{"formula": "Hf2NbSn", "sg": "P4/mmm", "xc": "PBEsol", "lowest zone-center optical phonon frequency (negative if imaginary) [cm^-1]": 100.4}